{"formula": "(001)-oriented tetragonal Li2MnCoAs2 surface", "sg": "P-4m2", "case": "d_slab = 6.2 Å", "xc": "DFT (PBE)", "remark": "doubtful", "DOS near E_F (about ±0.2 eV) [states/eV per atom]": 0.543, "spin polarisation near the Fermi level [%]": -6.75, "largest local spin magnetic moment μ_spin [μ_B]": 2.450}